| Crystal | Symmetry | System | Functional | Remark | 3D percolation barrier for interstitial H migration [eV] |
|---|---|---|---|---|---|
| orthorhombic perovskite ScVO3 | - | - | r²SCAN+U (on a learned potential's structures, which DFT didn't relax again where its forces were small, with any size correction from that potential's own relaxations) | - | 0.825 |
| scheelite-type LiGdMo2O8 | I-4 | ion: H, by: interstitial, directions: 3 | r²SCAN (on a learned potential's structures, which DFT didn't relax again where its forces were small, with any size correction from that potential's own relaxations) | here with no correction for the supercell's size | 0.934 |